CuFe2S3 in Pnma, P substituting for S (next to 2 Cu and 2 Fe), 1 in 12
functional: WC
remark: doubtful: the run may have ended in a false, metastable or unconverged electronic or spin state
DOS within ~0.4 eV of EF: 0.702 states/eV per atom

HfTi₅N₆ in No. 123, neutral titanium-on-hafnium antisite (Ti_Hf), simulation box of 48 atoms
functional: optB88-vdW
DOS within ~0.4 eV of EF: 0.430 states/eV per atom

HfTi₆SiC₄ in No. 187
functional: PBEsol
DOS within ~0.4 eV of EF: 0.453 states/eV per atom

HfZr₆C₂N₅ in No. 44, oxygen dopant on a nitrogen site (O_N) (site 4 of 5), on 1 of 10 sublattice sites
functional: r2SCAN
DOS within ~0.4 eV of EF: 0.266 states/eV per atom

Ca₃Ga₄Al₂ in No. 12
functional: HISS
DOS within ~0.4 eV of EF: 0.291 states/eV per atom

Cr₃Si in No. 223, palladium dopant on a chromium site (Pd_Cr), on 1 of 24 sublattice sites
functional: LDA
DOS within ~0.4 eV of EF: 0.788 states/eV per atom

NbMo₂RuN₄ in No. 156, neutral vacancy on the niobium sublattice (V_Nb), simulation box of 32 atoms
functional: PBEsol
DOS within ~0.4 eV of EF: 0.545 states/eV per atom

WMoSi4C6 in P3m1, B substituting for Si (site 1 of 4), 1 in 16
functional: r2SCAN
DOS within ~0.4 eV of EF: 0.285 states/eV per atom

ScPt3Ga3 in R-3, neutral Sc vacancy, 28-atom cell
functional: HSE06
DOS within ~0.4 eV of EF: 0.223 states/eV per atom

Ti₂WTa₂C₅ in No. 166
functional: r2SCAN
DOS within ~0.4 eV of EF: 0.310 states/eV per atom

Sr₂Pt₄CuAl₃ in No. 115, zinc dopant on an aluminum site (Zn_Al) (4-fold site), on 1 of 12 sublattice sites
functional: r2SCAN
DOS within ~0.4 eV of EF: 0.412 states/eV per atom

Fe₄Ir₂GaGe in No. 115, zinc dopant on a gallium site (Zn_Ga), on 1 of 4 sublattice sites
functional: r2SCAN
DOS within ~0.4 eV of EF: 0.548 states/eV per atom
electron spin polarization in an energy window around EF: -34.90 %
cell spin magnetic moment: 45.08 μB
maximum local spin moment: 3.043 μB

TiMo₅Pt₂ in No. 115, tungsten dopant on a titanium site (W_Ti), on 1 of 4 sublattice sites
functional: r2SCAN
DOS within ~0.4 eV of EF: 0.977 states/eV per atom

Ti2TaRh3 in P4/mmm, neutral Ta-on-Rh antisite (next to 4 Rh, 4 Ta and 4 Ti), 24-atom cell
functional: r2SCAN
DOS within ~0.4 eV of EF: 0.894 states/eV per atom

Mn₂Ni₃Ge in No. 166
functional: r2SCAN
DOS within ~0.4 eV of EF: 0.517 states/eV per atom
electron spin polarization in an energy window around EF: -17.98 %
maximum local spin moment: 4.027 μB

PtIn₆ in No. 123, neutral vacancy on the platinum sublattice (V_Pt), simulation box of 28 atoms
functional: HSE06
DOS within ~0.4 eV of EF: 0.413 states/eV per atom

Ti8C4O3 in C2/m, neutral C vacancy (site 3 of 3), 30-atom cell
functional: PBEsol
DOS within ~0.4 eV of EF: 0.464 states/eV per atom

SnSi5C2Ge4 in P1, neutral Sn-on-Si antisite (site 5 of 5), 24-atom cell
functional: PBEsol
remark: doubtful: the cells may differ in a second way, such as a distortion that only some of them made, so their differences needn't come from the stated change
DOS within ~0.4 eV of EF: 0.234 states/eV per atom

Sr₂PdSn₃ in No. 69
functional: N12
DOS within ~0.4 eV of EF: 0.461 states/eV per atom

Ti₆GaSn₂ in No. 157, neutral hydrogen interstitial (Hᵢ), simulation box of 27 atoms
functional: r2SCAN
DOS within ~0.4 eV of EF: 0.774 states/eV per atom

TaFe₄Au in No. 216, zinc dopant on a gold site (Zn_Au), on 1 of 4 sublattice sites
functional: r2SCAN
DOS within ~0.4 eV of EF: 0.709 states/eV per atom
electron spin polarization in an energy window around EF: -34.19 %
cell spin magnetic moment: 34.23 μB
maximum local spin moment: 2.509 μB

Ca₂MgAg₃Al₄ in No. 115, neutral vacancy on the silver sublattice (V_Ag) (5-fold site), simulation box of 30 atoms
functional: r2SCAN
DOS within ~0.4 eV of EF: 0.497 states/eV per atom

Hf₂RhAl₃ in No. 166, neutral vacancy on the aluminum sublattice (V_Al), simulation box of 24 atoms
functional: HSE06
DOS within ~0.4 eV of EF: 0.557 states/eV per atom

D022 TaPd₃, titanium dopant on a palladium site (Ti_Pd) (site 1 of 2), on 1 of 27 sublattice sites
functional: r2SCAN
DOS within ~0.4 eV of EF: 0.445 states/eV per atom